First-principles data

compound; space group; system; theory; remark; mean outward displacement of first-shell atoms from the defect site [Å]; maximum change in position of a host atom [Å]
NiAg2Cu5; Pmmm, orthorhombic; neutral missing nickel atom (v_{Ni}), 32-site supercell; r²SCAN; -; 0.015; 0.090
FrMnBr3; P63/mmc; neutral Br vacancy, 30-atom cell; r²SCAN; not the ground state; 0.327; 0.329
NaLa2FeO6; R-3, rhombohedral; neutral missing lanthanum atom (v_{La}), 30-site supercell; r²SCAN; -; 0.117; 0.174
IrPt3Ge4; Pm, monoclinic; neutral missing platinum atom (v_{Pt}) (site 1 of 3), 32-site supercell; r²SCAN; -; -0.081; 0.211
Cd5ZnS5Te; P3m1, trigonal; neutral missing sulfur atom (v_{S}) (site 2 of 5), 36-site supercell; r²SCAN; -; 0.100; 0.805
HfTiMo2N2; Pm, monoclinic; neutral molybdenum-on-hafnium antisite (Mo_{Hf}), 24-site supercell; r²SCAN; -; -0.025; 0.060
In2GaAs2Sb; P1, triclinic; neutral missing arsenic atom (v_{As}) (site 1 of 4), 36-site supercell; r²SCAN; -; -0.163; 1.141
Au1 In1 Te2; Pbcn, No. 60; neutral Te antisite on the Au site, 32-atom supercell; r²SCAN+D3(BJ); -; 0.252; 0.447
SrGa4O7; Pmn2_1, orthorhombic; neutral missing gallium atom (v_{Ga}) (site 1 of 2), 48-site supercell; r²SCAN; -; -0.114; 0.951
Pd14InSb; P4/mmm, tetragonal; neutral indium-on-palladium antisite (In_{Pd}) (site 4 of 5), 32-site supercell; r²SCAN; -; 0.014; 0.018
TaSi7C8; Cm, monoclinic; neutral tantalum-on-silicon antisite (Ta_{Si}) (site 7 of 7), 32-site supercell; r²SCAN; -; 0.133; 0.175
W3MoSe3Te5; Cm, monoclinic; neutral missing selenium atom (v_{Se}) (site 2 of 3), 24-site supercell; r²SCAN+rVV10; -; -0.097; 0.137
titanium(IV) sulfide (TiS2); I4/m, tetragonal; neutral sulfur-on-titanium antisite (S_{Ti}), 36-site supercell; r²SCAN; -; 0.031; 0.162
Sc2FeAu; P4/mmm, tetragonal; neutral gold-on-iron antisite (Au_{Fe}), 32-site supercell; r²SCAN; -; 0.097; 0.097
MgCdZn6Se8; P-4m2, tetragonal; neutral missing selenium atom (v_{Se}) (next to 1 Cd and 3 Zn), 32-site supercell; r²SCAN; -; -0.161; 1.016
cubic CsCdCl3; Pm-3m; neutral Cl vacancy, 35-atom cell; r²SCAN; -; 0.147; 0.260
Cd3ZnSeTe3; Pm, monoclinic; neutral missing cadmium atom (v_{Cd}) (next to 1 Se and 3 Te), 32-site supercell; PBEsol; -; -0.294; 0.406
Hf3ZrS7Se; P3m1, trigonal; neutral missing sulfur atom (v_{S}) (site 3 of 7), 36-site supercell; r²SCAN+D3(BJ); -; 0.342; 0.357
CrPt6Sb; P4/mmm, tetragonal; neutral missing platinum atom (v_{Pt}) (next to 8 Pt and 4 Sb), 32-site supercell; r²SCAN; -; -0.060; 0.095
Hf6TiC5N2; Cm; neutral Hf vacancy (site 1 of 6), 42-atom cell; r²SCAN; -; 0.127; 0.142
CdHgC4N4S4; P1, triclinic; neutral missing nitrogen atom (v_{N}), 28-site supercell; r²SCAN; -; -0.750; 0.852
Y9In3O2; P-3m1, trigonal; neutral missing yttrium atom (v_{Y}) (14-fold site), 28-site supercell; r²SCAN; -; 0.182; 0.248
Zr3C2; R-3m, rhombohedral; neutral missing zirconium atom (v_{Zr}) (6-fold site), 35-site supercell; r²SCAN; -; 0.156; 0.157
Ga6AlBAs8; Pm, monoclinic; neutral arsenic-on-aluminum antisite (As_{Al}), 64-site supercell; r²SCAN; -; 0.118; 0.131
Ga3Al3As4Sb2; P3m1, trigonal; neutral arsenic-on-antimony antisite (As_{Sb}) (next to 3 Al and 1 Ga), 48-site supercell; PBEsol; -; -0.135; 0.151
Pd4Cu3As; I4/mmm; neutral As vacancy, 32-atom cell; r²SCAN; -; -0.009; 0.145
Rh2PdZn9; P4/mmm, tetragonal; neutral missing palladium atom (v_{Pd}), 48-site supercell; r²SCAN; -; -0.030; 0.072
silver(I) fluoride (AgF); P6_3/mmc, hexagonal; neutral missing silver atom (v_{Ag}), 36-site supercell; r²SCAN; -; 0.116; 0.142
Nb13Rh3; Amm2, orthorhombic; neutral missing niobium atom (v_{Nb}) (site 7 of 7), 32-site supercell; r²SCAN; -; -0.067; 0.159
La6GeP2Te3; P-1, triclinic; neutral missing lanthanum atom (v_{La}) (next to 2 Ge, 1 P and 3 Te), 36-site supercell; r²SCAN; -; 0.064; 0.185
In6AlP7; R3m, rhombohedral; neutral missing phosphorus atom (v_{P}) (site 5 of 7), 42-site supercell; r²SCAN; -; -0.011; 0.745
ordered Hg0.4Zn0.6Se; Cm, monoclinic; neutral zinc-on-mercury antisite (Zn_{Hg}) (site 2 of 2), 30-site supercell; HSE06; -; -0.156; 0.202